First-principles data

Pd-Pb compound PdPb$_{2}$ in I4/mcm, #140, (100) slab, 10.3 Å film by rev-vdW-DF2 → calculated band gap 0.00 eV [measured: bulk PdPb2 (C16, I4/mcm): band gap 0 eV (a metal, no gap)]
rubidium hydrosulfide (RbHS) in P2$_{1}$/m, #11, (010) slab, 15.1 Å film by GW (G0W0@r2SCAN) (remark: doubtful) → calculated band gap 5.86 eV